First-principles data

Fr3CuAg2Sb2 [C2/m, #12] by N12 (remark: doubtful: the cell and its end members may not have kept one structure) → energy relative to the composition-weighted average of Fr3Ag3Sb2 and Fr3Cu3Sb2 in their R-3m forms 0.369 meV atom⁻¹